Simulation summary

Mo5Cr4(310) (I4/mmm, tetragonal), spin-restricted
functional: LDA
surface energy: 3.53 J/m²

ordered Rb0.5K0.5Cl(21-34) (R-3m, rhombohedral)
functional: r2SCAN
surface energy: 0.22 J/m²

PtTe(0001) (R-3m, rhombohedral)
functional: r²SCAN+rVV10
surface energy: 0.32 J/m²

La12Y11BiO24(O2)12(010) (Cm, monoclinic)
functional: r2SCAN
surface energy: 1.13 J/m²